Simulation summary

We ran r2SCAN on AgIn3Sb2Te2 (space group P-4m2) and found that its incompressibility is 42 GPa.

When Ti3SnO8 (space group Immm) is calculated with r2SCAN, the incompressibility is 228 GPa.